Computed values

crystal  functional  remark  activation energy from the adsorbed reactant [eV]  saddle-point energy with respect to the gaseous reactant [eV]
reaction Al(CH3)ClF* → Al(CH3)F* + Cl* on Al-terminated D023-ZrAl3(110)  optB88-vdW//rev-vdW-DF2  the same calculation in rev-vdW-DF2 missed its lab check  0.15  -1.84